DFT results

Crystal; Case; Theory; Remark; Result
P6_3mc AlN(10-10) on top of F-43m ZnTe(100); -; r2SCAN+rVV10; -; "work of interfacial separation 0.86 J/m2; shortest distance across the interface 1.97 Å; interface dipole potential -0.32 eV"
Cmcm NbB(010) on top of P2_1/c HfO2(11-1); -; r2SCAN+rVV10; -; "shortest distance across the interface 2.16 Å; interface dipole potential 0.09 eV"
oxygen on an interstitial interface site of a NiGe(101) film on Ge(111); 1.79×10¹⁴ per cm²; DFT (r2SCAN); "another sort of site lies lower; an idealized interface; this method failed its lab check"; "relative energy of an interstitial in bulk germanium (main interface site as zero) 0.79 eV; E(Ge site, 1st atomic layer of NiGe) − E(main interface site) -0.08 eV; energy of the interstitial configuration at the interface, measured from the primary interface site 0.00 eV; E(interstitial in NiGe bulk) − E(main interface site) 1.89 eV; E(Ni site, bulk NiGe) − E(main interface site) 1.68 eV"
P63/mmc Sm(0001) on R-3m Ca2AsI(10-14); -; r2SCAN+rVV10 with HSE06 band edges; "this method failed a lab check: a barrier's change between two metals on one substrate; 4f levels left out"; "n-type SBH 0.23 eV; p-type SBH 1.88 eV"